formula, symmetry, system, experimental value, theory, result
L12 Ni3Mn, -, "(111) slab, 8.1 Å thick layer", -, DFT (PBEsol), workfunction 4.9 eV
NaCl-type HfC, -, -, "Poisson's ratio 0.18 (298 K), Debye temperature 549 K (NaCl type, calorimetric)", DFT (PBE), "VRH Poisson's ratio 0.193; v_L (polycrystal) 6.157 km s⁻¹; speed of sound (shear waves, polycrystal) 3.798 km s⁻¹; Debye temperature (elastic) 536.3 K"
Rb2SbCl6, -, "slab model of the (111) surface, ~12 Å thick, outermost Rb replaced by Na", -, DFT (PBEsol), computed energy gap 0.0 eV
LaLuO3, P3m1, "(11-20) slab, 5.6 Å thick layer", -, HSE06@PBE, EA 1.3 eV